{"formula": "Sn2As2Te5", "sg": "P-3m1", "case": "iodine-on-tellurium substitution (ITe) (next to 3 As), 1 out of 20", "xc": "LDA", "remark": "doubtful: it includes the strain energy of another functional's geometry", "substitutional energy [eV]": -0.2}
{"formula": "AgZn2AlS4", "sg": "I-42m", "case": "Ga substituting for Zn, 1 in 8", "xc": "PBEsol", "substitutional energy [eV]": 1.4}
{"formula": "MgIn2O4", "sg": "Imma", "case": "Ge substituting for In (6-fold site), 1 in 8", "xc": "r²SCAN+rVV10", "remark": "doubtful: it includes the strain energy of another functional's geometry", "substitutional energy [eV]": 0.8}
{"formula": "KSnF3", "sg": "P21/m", "case": "sodium-on-potassium substitution (NaK), 1 out of 6", "xc": "optB86b-vdW", "remark": "doubtful: it includes the strain energy of another functional's geometry", "substitutional energy [eV]": 0.4}
{"formula": "SrBi2Al2O7", "sg": "R32", "case": "tin-on-bismuth substitution (SnBi), 1 out of 8", "xc": "LDA", "remark": "doubtful: it includes the strain energy of another functional's geometry", "substitutional energy [eV]": 0.3}
{"formula": "Ta3MoN4", "sg": "P2/m", "case": "boron-on-nitrogen substitution (BN) (next to 1 Mo and 5 Ta), 1 out of 16", "xc": "HSE06", "remark": "doubtful: it includes the strain energy of another functional's geometry", "substitutional energy [eV]": 1.6}
{"formula": "Pt7Cu", "sg": "Fm-3m", "case": "scandium-on-platinum substitution (ScPt) (next to 12 Pt), 1 out of 28", "xc": "PET-MAD-S 1.6 (machine-learned potential)", "substitutional energy [eV]": -3.9}
{"formula": "K2Mg3SiP4", "sg": "C2", "case": "copper-on-magnesium substitution (CuMg) (site 1 of 3), 1 out of 9", "xc": "r2SCAN", "substitutional energy [eV]": 1.8}
{"formula": "Cu4Zn3", "sg": "I4/mmm", "case": "Ga substituting for Zn (next to 6 Cu and 8 Zn), 1 in 15", "xc": "r²SCAN+rVV10", "substitutional energy [eV]": 0.1}
{"formula": "PtSi4P4", "sg": "P1", "case": "gallium-on-silicon substitution (GaSi) (site 4 of 4), 1 out of 16", "xc": "r2SCAN", "substitutional energy [eV]": -0.4}
{"formula": "Zr4O", "sg": "R-3", "case": "carbon-on-oxygen substitution (CO) (site 1 of 2), 1 out of 6", "xc": "PBEsol", "substitutional energy [eV]": 4.1}
{"formula": "Cd6S5Se", "sg": "P2/m", "case": "tellurium-on-selenium substitution (TeSe), 1 out of 4", "xc": "r²SCAN+D4", "substitutional energy [eV]": 0.9}
{"formula": "BaSi2", "sg": "Pnma", "case": "beryllium-on-silicon substitution (BeSi) (site 3 of 3), 1 out of 16", "xc": "PET-OMat-S (machine-learned potential)", "substitutional energy [eV]": 1.8}
{"formula": "Zr3Ir2NiZn2Ga", "sg": "Cm", "case": "scandium-on-zirconium substitution (ScZr) (site 1 of 2), 1 out of 9", "xc": "rVV10", "remark": "doubtful: it includes the strain energy of another functional's geometry", "substitutional energy [eV]": -0.1}
{"formula": "HfNi4Au", "sg": "F-43m", "case": "lithium-on-nickel substitution (LiNi), 1 out of 16", "xc": "r²SCAN+rVV10", "substitutional energy [eV]": 0.6}
{"formula": "InS", "sg": "Pnnm", "case": "Y substituting for In, 1 in 16", "xc": "PBEsol", "remark": "doubtful: it relaxed to a cell whose proportions differ from the given one's by over 8%", "substitutional energy [eV]": -2.4}
{"formula": "Ag6GeSO8", "sg": "I41/amd", "case": "tungsten-on-silver substitution (WAg) (5-fold site), 1 out of 12", "xc": "r²SCAN+D3(BJ)-ATM", "substitutional energy [eV]": 0.6}
{"formula": "S", "sg": "P32", "case": "Pt substituting for S (site 1 of 2), 1 in 27", "xc": "MS0", "remark": "doubtful: it includes the strain energy of another functional's geometry", "substitutional energy [eV]": 1.4}
{"formula": "LaIr2SnSb", "sg": "Cmme", "case": "Ge substituting for Sn, 1 in 6", "xc": "PBEsol", "substitutional energy [eV]": -0.2}
{"formula": "L12 VPd3", "case": "germanium-on-palladium substitution (Ge_Pd), 1 out of 24", "xc": "MACE-MPA-0 (machine-learned potential)", "substitutional energy [eV]": 0.0}
{"formula": "Ti3B4", "sg": "C2/m", "case": "C substituting for B (3-fold site), 1 in 20", "xc": "r2SCAN", "substitutional energy [eV]": 0.8}
{"formula": "GaAl4BN6", "sg": "P3", "case": "oxygen-on-nitrogen substitution (ON) (site 1 of 4), 1 out of 18", "xc": "r2SCAN", "substitutional energy [eV]": -0.3}
{"formula": "MgMoPd6", "sg": "P4/mmm", "case": "Cu substituting for Pd (next to 4 Mo and 8 Pd), 1 in 24", "xc": "r²SCAN+D3(BJ)", "remark": "doubtful: it includes the strain energy of another functional's geometry", "substitutional energy [eV]": 0.2}
{"formula": "YNb2Al4", "sg": "I4/mmm", "case": "tungsten-on-niobium substitution (WNb), 1 out of 8", "xc": "HSE06", "substitutional energy [eV]": 0.5}